First-principles data

formula; space group; case; measured; method; theoretical bandgap [eV]
Li7Ba6Cu3MgGe4Si2S24; P1; -; -; HSE06 hybrid DFT; 3.20
NaCuMgTe2; P3m1; -; -; r2SCAN meta-GGA; 1.34
PbSn3O8; Cmmm; -; -; HSE06 hybrid DFT; 1.83
AlPaBr6Cl2; C2; -; -; HSE06 hybrid DFT; 3.27
CdPd2Te6; Pbca; -; -; r²SCAN+rVV10; 0.00
ordered Sr0.5Ca0.5BeO2; P21; -; -; r²SCAN+rVV10; 5.36
iridium(III) sulfate; R-3; start: r²SCAN; -; GW (G0W0@r²SCAN); 4.52
PbSb2O6-type CaSb2O6; P-31m; -; band gap = 3.6 eV (layered structure); PBE0; 5.63
KTh2O2Te2Cl; P4/nmm; -; -; DD-RSH-CAM with spin-orbit coupling; 1.17
Sc2GeO5; Pnma; -; -; HSE06 hybrid DFT; 5.32
zinc silicate-III; -; -; Zn2SiO4 (willemite, R-3): band gap = 5.4 eV; r2SCAN meta-GGA; 3.38
Cd2BeTe2I2; C2; -; -; HSE06 hybrid DFT; 2.52